formula, space group, method, result
CsRbHfF₆, "P3m1, No. 156", WC, heat of formation -3.71 eV per atom
InMnH3, R3m, DFT (PBEsol), electronic DOS in a window of about ±0.2 eV centered on the Fermi energy 0.260 states/eV per atom; spin polarization near E_F -0.33 %; maximum local spin moment 1.053 μB
ordered Ga₀.₅Al₀.₅As, "Cm, No. 8", r2SCAN meta-GGA, electron effective mass m* 0.13 mₑ
In₂SbI, "P-6m2, No. 187", DFT-LDA, cell volume per atom 35.5 Å^3/atom